Computed values

Task: estimate the rev-vdW-DF2 result for the band of the N-H stretch of hydrogen-bonded NH bonded to two Si (mixed with the N-H stretch of weakly hydrogen-bonded NH bonded to two Si; one mode per cell) at the reacting site after the step Mo(CO)6 → Mo(CO)5* + CO on β-Si₃N₄(0001) surface terminated with 6.0 NH₂ and 6.0 NH per nm² (1.5 nm² cell) (remark: the product may have lower forms).
Answer: mean bond length ⟨r⟩ of the stretching bonds 1.026 Å

Q: What does DFT (PBEsol) give for the band of the Si-H stretch of SiH bonded to Ge and two Si (one mode per cell) at the reacting site before the step Cl* + H* → HCl(g) (at two bonded surface atoms (Ge-Cl and Ge-H)) on Si(110) slab with H atoms on the remaining surface sites (1.3 nm² cell)?
A: The mean bond length ⟨r⟩ of the stretching bonds is 1.506 Å.

Task: estimate the rev-vdW-DF2 result for the band of the Si-O stretch of OH bonded to Hf and Si (mixed with the motion of the slab's own bonds; one mode per cell) at the reacting site before the step Hf-O-H* + SiH3(NiPr2) → Hf-O-SiH3* + HNiPr2 (earlier: HfCl4 binds at O-H and loses Cl as HCl, then H2O replaces the grafted group's Cl with OH, releasing HCl (three times)) on OH-terminated α-cristobalite SiO₂(101) with 4.9 single Si-OH groups per nm² (1.6 nm² cell).
Answer: mean bond length ⟨r⟩ of the stretching bonds 1.682 Å

Q: What does rev-vdW-DF2 give for the band of the Ge-Si stretch of SiH bonded to two Cl and Ge (one mode per cell) at the reacting site after the step SiH2Cl2(g) → SiHCl2* + H* (at two bonded surface atoms (bare Ge and bare Ge)) on Ge(110) slab with H atoms on the remaining surface sites (1.4 nm² cell) (remark: the product may have lower forms)?
A: The mean bond length ⟨r⟩ of the stretching bonds is 2.418 Å.

Q: What does rev-vdW-DF2 give for the band of the Si-O stretch of O bonded to Hf and Si (mixed with the skeletal bend at Si bonded to three C and O; bend of OH bonded to two Hf; one mode per cell) at the reacting site after the step O-H* + SiMe3Cl → O-SiMe3* + HCl on (1̄11) facet of monoclinic HfO₂ hydroxylated to 2.3 terminal and 2.3 bridging OH sites per nm² (1.3 nm² cell) (remark: the product may have lower forms)?
A: The mean bond length ⟨r⟩ of the stretching bonds is 1.654 Å.